First-principles data

tetragonal BaTiO3 (P4mm), Cd-for-Ti substitution by r2SCAN meta-GGA (remark: the perfect host is probably unstable at 0 K) → Bader charge of the Cd atom in charge state 0 1.32 e, Bader charge of the Cd atom in charge state -2 1.32 e
ferroelectric LiTaO3, Cd-for-Li substitution by r2SCAN meta-GGA → Bader charge of the Cd atom in charge state +1 1.34 e